Computed values

Within MACE-MPA-0 (machine-learned potential), cubic K₂LaRuO₆ (Fm3̄m, no. 225) is found to have a Voigt–Reuss–Hill shear modulus of 32.71 GPa, a VRH-averaged elastic modulus E of 88.33 GPa, a single-crystal elastic constant C11 of 190.5 GPa, a single-crystal elastic constant C12 of 52.31 GPa, a single-crystal elastic constant C44 of 18.78 GPa and a Poisson's ratio (Hill) of 0.350.